We ran r2SCAN+D4 on WMo2Te6 (P-6m2) and found that its effective hole mass mh* along the direction of smallest mass is 0.69 m_0, its energy separation between the highest and second-highest valence bands at the VBM k-point is 0.17 eV and its larger of the average electron and hole effective masses is 1.04 m_0.
When Ca3Ge2Mg3S8 (R3m, rhombohedral) is calculated with a calculation of effective masses (r2SCAN on HSE06's structure, without spin-orbit coupling), the effective hole mass mh* along the direction of smallest mass is 0.13 m_0, the effective hole mass mh* along the direction of largest mass is 0.17 m_0, the energy separation between the highest and second-highest valence bands at the VBM k-point is 2.15 eV, the minimum interband spacing to the next-higher band over near-edge electron states is 0.11 eV, the smallest separation ΔE_min to the next band for near-edge hole states is 2.04 eV and the r2SCAN max(me*, mh*) over all directions is 0.46 m_0.
We ran a calculation of effective masses (r2SCAN on HSE06's structure, without spin-orbit coupling) on cubic InP (F-43m, cubic) and found that its effective hole mass mh* along the direction of smallest mass is 0.48 m_0, its effective hole mass mh* along the direction of largest mass is 0.48 m_0, its energy separation between the highest and second-highest valence bands at the VBM k-point is 0.00 eV, its minimum interband spacing to the next-higher band over near-edge electron states is 3.23 eV, its smallest separation ΔE_min to the next band for near-edge hole states is 0.00 eV and its direction-averaged effective mass of electrons or holes, whichever is heavier (r2SCAN) is 0.48 m_0. When it is measured, the hole mass is 0.64 m_e.
When GaInO3 II is calculated with a calculation of effective masses (r2SCAN on HSE06's structure, without spin-orbit coupling), the effective hole mass mh* along the direction of smallest mass is 1.53 m_0, the effective hole mass mh* along the direction of largest mass is 4.17 m_0, the energy separation between the highest and second-highest valence bands at the VBM k-point is 0.28 eV, the smallest r²SCAN direct gap between the first and second conduction bands near the band edge is 1.91 eV and the smallest separation ΔE_min to the next band for near-edge hole states is 0.01 eV.
When lithium barium phosphide (LiBaP) (P6_3/mmc, hexagonal) is calculated with a calculation of effective masses (r2SCAN on HSE06's structure, without spin-orbit coupling), the effective hole mass mh* along the direction of smallest mass is 0.55 m_0, the effective hole mass mh* along the direction of largest mass is 0.64 m_0, the energy separation between the highest and second-highest valence bands at the VBM k-point is 0.02 eV, the minimum interband spacing to the next-higher band over near-edge electron states is 0.26 eV, the smallest separation ΔE_min to the next band for near-edge hole states is 0.00 eV and the direction-averaged effective mass of electrons or holes, whichever is heavier (r2SCAN) is 0.61 m_0.
When Lu2O2Se (P-3m1) is calculated with a calculation of effective masses (r2SCAN on HSE06's structure, without spin-orbit coupling), the effective hole mass mh* along the direction of smallest mass is 0.51 m_0, the effective hole mass mh* along the direction of largest mass is 5.68 m_0, the energy separation between the highest and second-highest valence bands at the VBM k-point is 0.00 eV, the smallest r²SCAN direct gap between the first and second conduction bands near the band edge is 1.84 eV and the smallest separation ΔE_min to the next band for near-edge hole states is 0.00 eV.
When Sc3AsSe2I2 (Immm) is calculated with a calculation of effective masses (r2SCAN on HSE06+D3's structure, without spin-orbit coupling), the effective hole mass mh* along the direction of smallest mass is 0.18 m_0, the effective hole mass mh* along the direction of largest mass is 1.25 m_0, the energy separation between the highest and second-highest valence bands at the VBM k-point is 0.07 eV, the minimum interband spacing to the next-higher band over near-edge electron states is 0.15 eV, the smallest separation ΔE_min to the next band for near-edge hole states is 0.02 eV and the direction-averaged effective mass of electrons or holes, whichever is heavier (r2SCAN) is 0.60 m_0.
We ran a calculation of effective masses (r2SCAN on HSE06's structure, without spin-orbit coupling) on double perovskite Ba2CdO6Te and found that its effective hole mass mh* along the direction of smallest mass is 2.52 m_0, its effective hole mass mh* along the direction of largest mass is 2.52 m_0, its energy separation between the highest and second-highest valence bands at the VBM k-point is 0.00 eV, its minimum interband spacing to the next-higher band over near-edge electron states is 3.46 eV, its smallest separation ΔE_min to the next band for near-edge hole states is 0.00 eV and its direction-averaged effective mass of electrons or holes, whichever is heavier (r2SCAN) is 2.52 m_0.